{"compound": "otherwise H-covered Si(110)", "system": "reaction C2H2(g) → C2H2* (addition to dangling bonds; one C atom bonds to each site) at two top atoms that face each other across a trough (bare Si and bare Si), 1.25 nm² cell", "method": "HSE06-D3(BJ)//r²SCAN+rVV10", "remark": "r2SCAN+rVV10 missed its lab check on barriers", "activation barrier (from the adsorbed state) [eV]": 0.08, "transition-state energy (relative to the separated reactants) [eV]": -0.13, "reverse barrier [eV]": 2.96, "overall barrier (largest rise from any state to a later one) [eV]": 0.08}
{"compound": "clean germanium (111) surface with a 2×2 array of adatoms", "system": "reaction Al(CH3)3(g) → Al(CH3)2* + CH3* (dissociative adsorption; Al(CH3)2 goes to the Ge rest atom and CH3 to the Ge adatom) at an adatom and the nearest rest atom (bare Ge and bare Ge), lateral cell area of 1.66 nm²", "method": "RPBE//r²SCAN+rVV10", "remark": "r2SCAN+rVV10 missed its lab check on barriers", "activation barrier (from the adsorbed state) [eV]": 0.48, "transition-state energy (relative to the separated reactants) [eV]": 0.39, "reverse barrier [eV]": 0.69}
{"compound": "(101) surface of α-cristobalite SiO₂ with a single-silanol density of 4.9 nm⁻²", "system": "etch step (*NH)SiF2(CH3) + HF(g) + H2O(g) → *NH2 + H2O(g) + SiF3(CH3)(g) (HF breaking the last Si-N back bond, with H2O as the proton's relay), 1.63 nm² slab model", "method": "HSE06-D3(BJ)//r²SCAN+rVV10 with a CCSD(T) cluster correction", "remark": "r2SCAN+rVV10 missed its lab check on barriers", "activation barrier (from the adsorbed state) [eV]": 0.78, "transition-state energy (relative to the separated reactants) [eV]": -0.43, "reverse barrier (from the adsorbed products) [eV]": 0.85, "overall barrier (largest rise from any state to a later one, desorption included) [eV]": 0.80}
{"compound": "β-Si₃N₄(0001) with respective NH₂ and NH surface densities of 6.0 and 6.0 nm⁻²", "system": "reaction B-N-H* + AlMe3 → B-N-AlMe2* + CH4 (next cycle's ligand exchange; following N-H* + BCl3 → N-BCl2* + HCl and then N-BCl2* + NH3 → N-BCl(NH2)* + HCl and then N-BCl(NH2)* + NH3 → N-B(NH2)2* + HCl; the grafted B is bonded to one NH of the surface), lateral cell size 1.50 nm²", "method": "r²SCAN+rVV10", "remark": "this method missed its lab check on barriers", "activation barrier (from the adsorbed state) [eV]": 1.19, "transition-state energy (relative to the separated reactants) [eV]": -0.29, "reverse barrier (from the adsorbed products) [eV]": 1.78}
{"compound": "hydroxylated rutile SnO₂(110) with 4.7 terminal and 4.7 bridging OH groups per nm²", "system": "reaction O-ZnCl* + H2O → O-Zn(OH)* + HCl (co-reactant's ligand exchange; following O-H* + ZnCl2 → O-ZnCl* + HCl; the grafted Zn is bonded to one O and one OH of the surface), lateral cell area of 1.29 nm²", "method": "ωB97M-V//r²SCAN+rVV10", "remark": "r2SCAN+rVV10 missed its lab check on barriers; a lower path may exist; no saddle was found; other bonds change too; sensitive to the slab's thickness", "activation barrier (from the adsorbed state) [eV]": 1.96}
{"compound": "bare RuO2(110)", "system": "etch step CH3Cl(g) → CH3 (on 1 Ru) + Cl (on 1 Ru) (CH3Cl breaking its C-Cl bond), 1.18 nm² cell", "method": "rev-vdW-DF2//r²SCAN+rVV10", "remark": "not checked against measurements; its electronic state is in doubt; r2SCAN+rVV10's magnetism here may be an artefact", "activation barrier (from the adsorbed state) [eV]": 1.15, "transition-state energy (relative to the separated reactants) [eV]": 0.14, "reverse barrier [eV]": 1.04}
{"compound": "otherwise clean AlN(101̄0) surface", "system": "reaction NH2* + H* → NH* + H2(g) (elimination from an adsorbed fragment; the group's H leaves with the other site's H) at two bonded surface atoms (Al-NH2 and N-H), lateral cell area of 1.23 nm²", "method": "rev-vdW-DF2//r²SCAN+rVV10", "remark": "not checked against measurements; a structure isn't fully relaxed; the surface rearranged as it relaxed", "activation barrier (from the start of the path) [eV]": 5.19}
{"compound": "6-coordinate surface site on α-AlF₃(011̄2)", "system": "ligand transfer F* + SOCl2 → Cl* + SOFCl, which hands Cl to a top Al atom (originally bonded to 6 F), A = 1.92 nm² per surface cell", "method": "RPBE//r²SCAN+rVV10", "remark": "r2SCAN+rVV10 missed its lab check on barriers; a lower path may exist; the saddle may be that of another motion", "activation barrier (from the adsorbed state) [eV]": 1.02, "transition-state energy (relative to the separated reactants) [eV]": 0.61, "reverse barrier (from the adsorbed products) [eV]": 0.26, "overall barrier (largest rise from any state to a later one, desorption included) [eV]": 1.02}
{"compound": "OH-covered m-HfO₂(001) with 7.6 nm⁻² bridge-bonded OH", "system": "etch step *Hf + *OH + HF(g) + HF(g) → *Hf-F + HF(g) + H2O(g) (HF turning OH into H2O, with a second HF as the proton's relay), A = 1.06 nm² per surface cell", "method": "r²SCAN+rVV10", "remark": "not checked against measurements; no saddle was found; the barrier from the intact adsorbed state is unknown", "activation barrier (from the start of the path) [eV]": 0.00}
{"compound": "a-Si₂N₂O with coverages of 1.7 nm⁻² for NH₂, 3.4 nm⁻² for OH and 3.4 nm⁻² for NH", "system": "etch step (*O)Si(OH)3 + H2O(g) → *OH + Si(OH)4(g) (H2O breaking the last Si-O back bond; once the site has reacted with 2 H2O), scission of the 1.68 Å bond at the Si with starting Si-O bonds of 1.62, 1.63, 1.63 and 1.68 Å, in-plane cell area 1.18 nm²", "method": "rev-vdW-DF2//r²SCAN+rVV10", "remark": "r2SCAN+rVV10 missed its lab check on barriers; a higher saddle may lie on the way; its edge-sharing tetrahedra may be unusually reactive; one patch of a glass that a learned potential made; one site of one small amorphous model; the surface is metastable, as it has a lower form", "activation barrier (from the adsorbed state) [eV]": 1.20, "transition-state energy (relative to the separated reactants) [eV]": 0.59}
{"compound": "hydroxylated m-ZrO₂(1̄11) (4.5 bridging OH nm⁻²)", "system": "reaction O-H* + AlMe2Cl → O-AlMeCl* + CH4 (first ligand exchange), lateral cell area of 1.33 nm²", "method": "r²SCAN+rVV10", "remark": "this method missed its lab check on barriers; a lower path may exist", "activation barrier (from the adsorbed state) [eV]": 0.72}
{"compound": "fluorinated wurtzite ZnO(101̄0) with 11.9 F/nm²", "system": "ligand transfer F* + B(OCH3)3 → OCH3* + BF(OCH3)2, which hands OCH3 to a top Zn atom (originally bonded to 4 F and 1 O), A = 1.34 nm² per surface cell", "method": "ωB97M-V//r²SCAN+rVV10", "remark": "r2SCAN+rVV10 missed its lab check on barriers; a higher saddle may lie on the way; a lower path may exist; the surface is metastable, as it has a lower form", "activation barrier (from the adsorbed state) [eV]": 0.87, "overall barrier (largest rise from any state to a later one, desorption included) [eV]": 1.27}
{"compound": "α-Al₂O₃(0001) bearing 15.3 bridging OH per nm² (hydroxylated)", "system": "reaction O-H* + GeMe4 → O-GeMe3* + CH4 (first ligand exchange), lateral cell size 1.37 nm²", "method": "rev-vdW-DF2//r²SCAN+rVV10", "remark": "r2SCAN+rVV10 missed its lab check on barriers", "activation barrier (from the adsorbed state) [eV]": 2.45, "transition-state energy (relative to the separated reactants) [eV]": 2.05, "reverse barrier (from the adsorbed products) [eV]": 1.57, "overall barrier (largest rise from any state to a later one, desorption included) [eV]": 2.45}
{"compound": "clean Si₀.₅Ge₀.₅(001)-(2×1) strained to Si (−2.0%)", "system": "reaction Sn (adatom) + Si (top layer) → Sn (top layer) + Si (adatom) (an adatom's exchange into the top layer), lateral cell area of 2.36 nm²", "method": "HSE06-D3(BJ)//r²SCAN+rVV10", "remark": "not checked against measurements; a structure isn't fully relaxed; one random arrangement of the alloy", "activation barrier [eV]": 1.85, "reverse barrier [eV]": 1.06}
{"compound": "H-covered (0001) surface of InN", "system": "reaction SiH2(g) + H* → SiH3* (insertion in a surface bond) at a surface In atom, 0.75 ML H coverage, 1.30 nm² surface cell", "method": "r²SCAN+rVV10", "remark": "not checked against measurements; no saddle was found; the barrier from the intact adsorbed state is unknown", "activation barrier (from the start of the path) [eV]": 0.00}
{"compound": "otherwise H-covered diamond(111)", "system": "reaction NH3(g) → NH2* + H* (dissociative adsorption) at two neighbouring top atoms (bare C and bare C), 0.88 nm² cell", "method": "r²SCAN+rVV10", "remark": "this method missed its lab check on barriers; a spin crossing wasn't calculated; its electronic state is in doubt", "activation barrier (from the adsorbed state) [eV]": 0.55, "reverse barrier [eV]": 3.47}